{"compound": "Ca₂NiTe₄O₁₀Cl₂", "space_group": "#2", "method": "r2SCAN+U", "RMS atomic displacement (Te, a axis, 298 K) [angstrom]": 0.087, "r.m.s. amplitude of vibration of tellurium parallel to the b axis at 298 K [angstrom]": 0.094, "rms thermal displacement of Te atoms parallel to c at 298 K [angstrom]": 0.096, "RMS atomic displacement (Cl, a axis, 298 K) [angstrom]": 0.131, "r.m.s. amplitude of vibration of chlorine parallel to the b axis at 298 K [angstrom]": 0.146, "rms thermal displacement of Cl atoms parallel to c at 298 K [angstrom]": 0.195}